Calculated properties

When EuBrCl [Pnma, #62] is calculated with r2SCAN+rVV10, the splitting between the top valence band and the next same-spin band is 0.00 eV.
We ran r2SCAN on Zr2Mn2C3 [C2/m] and found that its stiffness coefficient c11 is 328 GPa, its stiffness coefficient c12 is 78.8 GPa, its stiffness coefficient c13 is 80.7 GPa, its stiffness coefficient c22 is 333 GPa, its stiffness coefficient c23 is 36.3 GPa and its stiffness coefficient c33 is 333 GPa.
We ran r2SCAN on Ni10ZnP3 [P-3m1] and found that its reflectivity at 450 nm is 46 %, its reflectivity at 550 nm is 53 %, its reflectivity at 633 nm is 58 % and its reflectivity at 650 nm is 58 %.
When Mn3TiO8 [P63mc, #186] is calculated with r2SCAN+U, the average Bader charge of Mn is 2.00 e, the average Bader charge of Ti is 2.40 e and the average Bader charge of O is -1.05 e.